Calculated properties

formula	space group	functional	result
hafnium iron germanide Hf₂FeGe₂	C2/m, no. 12	r2SCAN	minimum Fe–Ge interatomic distance 2.32 Å; minimum Hf–Ge interatomic distance 2.72 Å
CsCl-type AlSc	-	r2SCAN	minimum Sc–Al interatomic distance 2.92 Å
europium rhodium germanide EuRhGe₃	I4mm, no. 107	r2SCAN	minimum Rh–Ge interatomic distance 2.39 Å; minimum Eu–Ge interatomic distance 3.23 Å
FrFePO₄·6H₂O	Imm2, no. 44	r²SCAN+U	minimum H–O interatomic distance 0.99 Å; minimum P–O interatomic distance 1.55 Å; minimum Fe–O interatomic distance 2.10 Å; minimum Fr–O interatomic distance 3.45 Å
Ca2LaPt3	Cmmm	r2SCAN	minimum Ca–Pt interatomic distance 3.03 Å; minimum La–Pt interatomic distance 3.03 Å
AsBiNiO₅	P-1, no. 2	r²SCAN+U	minimum As–O interatomic distance 1.68 Å; minimum Ni–O interatomic distance 2.04 Å; minimum Bi–O interatomic distance 2.11 Å
barium bismuth thorium oxide Ba₃Bi₂ThO₉	P-3m1, no. 164	r2SCAN	minimum Bi–O interatomic distance 2.18 Å; minimum Th–O interatomic distance 2.26 Å; minimum Ba–O interatomic distance 3.02 Å
K4Cu3F10	I4/mmm	r²SCAN+U	minimum Cu–F interatomic distance 1.89 Å; minimum K–F interatomic distance 2.62 Å
NiIrZnIn intermetallic	F-43m, no. 216	r2SCAN	minimum Ir–In interatomic distance 2.66 Å; minimum Ni–Zn interatomic distance 2.66 Å
barium calcium manganese telluride BaCaMnTe₃	Cmcm, no. 63	r²SCAN+rVV10	minimum Mn–Te interatomic distance 2.70 Å; minimum Ca–Te interatomic distance 3.12 Å; minimum Ba–Te interatomic distance 3.52 Å
potassium neodymium dysprosium selenide K₃NdDy₂Se₆	C2/m, no. 12	r²SCAN+rVV10	minimum Dy–Se interatomic distance 2.88 Å; minimum Nd–Se interatomic distance 2.95 Å; minimum K–Se interatomic distance 3.23 Å
RbWCl6	C2/c	r²SCAN+U+rVV10	minimum W–Cl interatomic distance 2.33 Å; minimum Rb–Cl interatomic distance 3.44 Å
cerium silver telluride CeAg₃Te₃	R-3, no. 148	r²SCAN+rVV10	minimum Ag–Te interatomic distance 2.79 Å; minimum Ce–Te interatomic distance 3.18 Å
KP4N7	Pmn21	r2SCAN	minimum P–N interatomic distance 1.58 Å; minimum K–N interatomic distance 2.84 Å
La6Ga2N	C2/m	r2SCAN	minimum La–N interatomic distance 2.49 Å; minimum La–Ga interatomic distance 3.25 Å
FrInO2	I-42d	r2SCAN	minimum In–O interatomic distance 2.06 Å; minimum Fr–O interatomic distance 3.13 Å
C₁₆H₈N₄	P2₁/c, no. 14	r²SCAN+rVV10	minimum C–H interatomic distance 1.08 Å; minimum C–N interatomic distance 1.29 Å
Ag₂CeO₂Se₂U	P4mm, no. 99	r2SCAN	minimum U–O interatomic distance 2.34 Å; minimum Ce–O interatomic distance 2.39 Å; minimum Ag–Se interatomic distance 2.79 Å
strontium platinum germanide Sr₂Pt₃Ge₅	Ibam, no. 72	r2SCAN	minimum Pt–Ge interatomic distance 2.50 Å; minimum Sr–Ge interatomic distance 3.13 Å
SrCa₃Ag intermetallic	Cm, no. 8	r2SCAN	minimum Ca–Ag interatomic distance 3.05 Å; minimum Sr–Ag interatomic distance 3.30 Å
barium rhodium oxide Ba₄RhO₂	Cmcm, no. 63	r²SCAN+rVV10	minimum Ba–O interatomic distance 2.53 Å; minimum Ba–Rh interatomic distance 3.00 Å
scandium chromium zirconium sulfide Sc₂CrZrS₆	R3, no. 146	r2SCAN	minimum Cr–S interatomic distance 2.49 Å; minimum Zr–S interatomic distance 2.54 Å; minimum Sc–S interatomic distance 2.55 Å
Pd₃Pt₂Al intermetallic	Cmmm, no. 65	r2SCAN	first-neighbor distance r(Pd–Pd) 2.70 Å; minimum Pd–Al interatomic distance 2.71 Å; minimum Pt–Al interatomic distance 2.71 Å
SrYIn intermetallic	I4/mmm, no. 139	r2SCAN	minimum Y–In interatomic distance 3.16 Å; minimum Sr–In interatomic distance 3.36 Å
CsGdBeTe3	Cmcm	r²SCAN+rVV10	minimum Be–Te interatomic distance 2.47 Å; minimum Gd–Te interatomic distance 3.04 Å; minimum Cs–Te interatomic distance 3.80 Å
Ta₂FePt₆ intermetallic	C2/m, no. 12	r2SCAN	minimum Ta–Pt interatomic distance 2.66 Å; first-neighbor distance r(Pt–Pt) 2.67 Å; minimum Fe–Pt interatomic distance 2.70 Å
bismuth copper nickel selenide BiCuNiSe₃	P2₁2₁2₁, no. 19	r2SCAN	minimum Ni–Se interatomic distance 2.34 Å; minimum Cu–Se interatomic distance 2.37 Å; minimum Bi–Se interatomic distance 2.76 Å
TiTaWMo	F-43m	r2SCAN	minimum Ta–W interatomic distance 2.77 Å; minimum Ti–Mo interatomic distance 2.77 Å; minimum Ti–W interatomic distance 2.77 Å
strontium platinum tin germanide Sr₂Pt₃SnGe₄	P-4m2, no. 115	r2SCAN	minimum Pt–Ge interatomic distance 2.48 Å; minimum Sn–Ge interatomic distance 2.74 Å; minimum Sr–Ge interatomic distance 3.33 Å
thallium zinc aluminum fluoride TlZnAlF₆	Imma, no. 74	r2SCAN	minimum Al–F interatomic distance 1.79 Å; minimum Zn–F interatomic distance 1.99 Å; minimum Tl–F interatomic distance 2.74 Å
AcCu2GaS4	I222	r2SCAN	minimum Cu–S interatomic distance 2.21 Å; minimum Ga–S interatomic distance 2.28 Å; minimum Ac–S interatomic distance 3.13 Å
Hf4In5Al	P4/m	r2SCAN	minimum Hf–Al interatomic distance 2.88 Å; first-neighbor distance r(In–In) 2.97 Å